DFT results

rhombohedral AcSBr (R-3m, no. 166) by r2SCAN+rVV10, harmonic -> lowest optical phonon at Γ (negative if imaginary) by r2SCAN 56 cm⁻¹, highest phonon at Γ without the LO shift by r2SCAN 243 cm⁻¹, lowest phonon among the waves that double the cell (negative if imaginary) by r2SCAN 34 cm⁻¹, most imaginary phonon (negative, or 0 if there is none) by r2SCAN 0 cm⁻¹, top of the phonon spectrum by r2SCAN 283 cm⁻¹, mean phonon frequency by r2SCAN 134 cm⁻¹
tetragonal Ti$_2$RhGa$_8$ (P4/mmm, no. 123) by r2SCAN, harmonic -> lowest optical phonon at Γ (negative if imaginary) by r2SCAN 70 cm⁻¹, highest phonon at Γ without the LO shift by r2SCAN 268 cm⁻¹, lowest phonon among the waves that double the cell (negative if imaginary) by r2SCAN 33 cm⁻¹, most imaginary phonon (negative, or 0 if there is none) by r2SCAN 0 cm⁻¹, top of the phonon spectrum by r2SCAN 287 cm⁻¹, mean phonon frequency by r2SCAN 154 cm⁻¹
Ba3PbNd8Pd4O20 (Pnc2, #30), element: Pb by r2SCAN, harmonic -> lowest optical phonon at Γ (negative if imaginary) by r2SCAN -19 cm⁻¹, highest phonon at Γ without the LO shift by r2SCAN 683 cm⁻¹, lowest phonon among the waves that double the cell (negative if imaginary) by r2SCAN -14 cm⁻¹, most imaginary phonon (negative, or 0 if there is none) by r2SCAN -19 cm⁻¹, top of the phonon spectrum by r2SCAN 683 cm⁻¹
orthorhombic samarium aluminate (Pnma, no. 62) by r2SCAN, harmonic -> lowest optical phonon at Γ (negative if imaginary) by r2SCAN 83 cm⁻¹, highest phonon at Γ without the LO shift by r2SCAN 761 cm⁻¹, lowest phonon among the waves that double the cell (negative if imaginary) by r2SCAN 72 cm⁻¹, most imaginary phonon (negative, or 0 if there is none) by r2SCAN 0 cm⁻¹, top of the phonon spectrum by r2SCAN 761 cm⁻¹, mean phonon frequency by r2SCAN 392 cm⁻¹
orthorhombic Ca$_3$Si$_4$ (Immm, no. 71) by r2SCAN, harmonic -> lowest optical phonon at Γ (negative if imaginary) by r2SCAN 62 cm⁻¹, highest phonon at Γ without the LO shift by r2SCAN 444 cm⁻¹, lowest phonon among the waves that double the cell (negative if imaginary) by r2SCAN -102 cm⁻¹, most imaginary phonon (negative, or 0 if there is none) by r2SCAN -102 cm⁻¹, top of the phonon spectrum by r2SCAN 444 cm⁻¹